DFT results

- BaCu<sub>5</sub>Ga<sub>2</sub> [#71]: r2SCAN meta-GGA density of states at the Fermi energy 0.45 per eV per atom
- Mg<sub>2</sub>CuGa [#63]: r2SCAN meta-GGA volume-normalized absorption cross section of a small nanosphere in water (400–700 nm) 11 μm²/μm³, volume-normalized absorption cross section of a small nanosphere in water (700–1350 nm) 3.0 μm²/μm³
- Mg<sub>2</sub>AsH [#11]: r2SCAN meta-GGA energy separation ΔE to the next valence band 0.03 eV
- EuBO3 [P-1]: r2SCAN meta-GGA DOS effective mass m<sub>d</sub>* of the conduction band 9.7 m_e, effective conduction band density of states (300 K) 7.6e+20 cm⁻³, spacing of the two lowest conduction bands in the spin channel of the CBM 0.01 eV, E<sub>CBM</sub>(opposite spin) − E<sub>CBM</sub> 4.00 eV, effective mass of holes 3.4 m_e, density of states effective mass of holes 3.1 m_e
- BiAs<sub>2</sub>S<sub>4</sub> [#1]: r²SCAN shifted to the HSE06 gap+SOC calculated energy difference ΔE (absorption onset minus band gap) 0.18 eV, direct absorption onset at α = 10 μm⁻¹ 1.94 eV, direct absorption coefficient at 589 nm 14 per μm, ideal solar cell efficiency for a 0.5 μm thick absorber with direct absorption only 26.7 %
- Y<sub>2</sub>Au<sub>3</sub>Zn<sub>4</sub>Al [#115]: r2SCAN meta-GGA Fermi-level density of states g(E<sub>F</sub>) in the presence of SOC 0.45 per eV per atom
- Cr5MnCo6 [Cmmm]: r2SCAN meta-GGA J<sub>s</sub> 1.63 T, DOS spin polarization at E<sub>F</sub> 82 %
- C<sub>12</sub>H<sub>16</sub>F<sub>6</sub>N<sub>2</sub>O<sub>4</sub>V<sub>2</sub> [#2]: r²SCAN+rVV10 shifted to the HSE06 gap index of refraction at 23° to the a-axis for a wavelength of 589 nm 1.52, refractive index for 589 nm light polarised at an angle of 10° to the b-axis 1.75, 589 nm refractive index for polarization 46° off the c-axis 1.99
- Tutton salt Tl<sub>2</sub>Zn(SO<sub>4</sub>)<sub>2</sub>·6H<sub>2</sub>O: r²SCAN shifted to the HSE06 gap direct absorption onset at α = 1 μm⁻¹ 6.28 eV, calculated energy difference ΔE (absorption onset minus band gap) 0.20 eV, direct absorption onset at α = 10 μm⁻¹ 6.62 eV, direct absorption coefficient at 589 nm 0.00 per μm, ideal solar cell efficiency for a 0.5 μm thick absorber with direct absorption only 0.0 %
- Ba3Ag4Bi4 [Immm]: r²SCAN+rVV10 imaginary part of the dielectric constant due to interband transitions at 3 eV 15, imaginary part of the dielectric constant due to interband transitions at 5 eV 5.7
- CaRuIn<sub>4</sub> [#51]: r2SCAN meta-GGA average Ca Bader charge 1.37 e, average Ru Bader charge -0.99 e, average In Bader charge -0.09 e
- C<sub>14</sub>H<sub>12</sub>Br<sub>4</sub> [#2]: r²SCAN+rVV10 hole effective mass at 22° from the normal to the bc plane 0.97 m_e, effective mass of holes at 14° to the b-axis 3.9 m_e, hole mass 6° off the ab-plane normal 6.7 m_e